DFT results

r2SCAN meta-GGA predicts that defect chalcopyrite mercury thiogallate in I-4, #82 has a strongest infrared line of 310 cm-1, a strongest infrared line's intensity of 1101 km/mol, a total infrared intensity of 2345 km/mol and a highest polar longitudinal frequency of 387 cm-1. r2SCAN meta-GGA gives tetragonal BiPtScO<sub>6</sub> in P4<sub>2</sub>nm, #102 a rms displacement along one axis at 0 K (Bi) of 0.027 Å, a rms displacement along one axis at 0 K (Pt) of 0.024 Å, a rms displacement along one axis at 0 K (Sc) of 0.041 Å and a rms displacement along one axis at 0 K (O) of 0.057 Å.